## Al2GeTe (I-42d), (110) surface
the study of adsorption in HSE06+D4 (starting from r2SCAN+rVV10's structures) results
ΔE_ads(CO) at the HSE06-D4 level: -0.64 eV

## ThNCl (R-3m)
optB86b-vdW results
ΔHf: -2.28 eV per atom